Simulation summary

[r2SCAN ΔSCF on r2SCAN+rVV10 geometries] amorphous SiO2 with 4.1 OH per nm², surface O atom (bonded to Si; accepting an H bond from N, accepting an H bond from O; 0.4 Å below the adsorbate-free surface's top heavy atom) beside reacted Al(NMe2)3 (turned into C6H20AlN3 (with H2 from the slab, on O)), coverage 0.69 per nm² (remark: its lab check passed, but had no case like this; one small patch, and a learned potential made the glass; the surface is metastable, as it has a lower form; other products may be lower): BE(O 1s) relative to E_vac of the surface prior to adsorption (single-line experimental calibration) = 535.66 eV, binding energy offset of the oxygen 1s photoemission peak from the substrate's own peak = -2.55 eV, O 1s initial-state shift vs. the substrate line = -2.05 eV, final-state component of the O 1s CLS (referenced to the substrate line) = -0.50 eV